DFT results

## nitrogen substituting for oxygen in amorphous gallium zinc oxide with Ga:Zn = 1:1, at an O position whose bonds measured 1.85 and 1.89 Å to Ga and 1.97 Å to Zn before the defect was introduced
DFT-r2SCAN results
remark: a learned potential made the glass; not checked against measurements, and a related check on crystals missed; a single hole may be bound too weakly; one site in one model
trap depth Ec − Et (1+/0): 1.57 eV
trap level Et − Ev (1+/0): 0.03 eV

## chlorine substituting for oxygen in amorphous gallium zinc oxide with Ga:Zn = 5:1, mean of the values at the individual sites
DFT-r2SCAN results
remark: a learned potential made the glass; not checked against measurements
trap depth Ec − Et (1+/1−): -0.22 eV

## interstitial H in amorphous In-Sn-Zn-O with an In:Sn:Zn atomic ratio of 4:1:1, sample-averaged
HSE06 (relaxed in HSE06) results
remark: a learned potential made the glass; not checked against measurements; the RPA puts such levels lower in energy; some of its traps are shallow in r2SCAN, and may ionise in a larger cell
energy of the conduction band minimum relative to the (+1/-1) transition level, between each charge state's most favourable site: -0.95 eV

## interstitial O in amorphous InGaZnO4, at a site where it rests at charge 0 as a peroxide ion, with O bonded to Ga at 1.88 Å, Zn at 2.07 Å, and O bonded to Zn at 2.00 Å, Zn at 2.22 Å
DD-PBE0 results
remark: a learned potential made the glass; not checked against measurements, and a related check on crystals missed; a single hole may be bound too weakly; one site in one model; includes a lasting rearrangement of the glass; a lower form of another sort isn't counted
trap depth Ec − Et (0/1−): 1.24 eV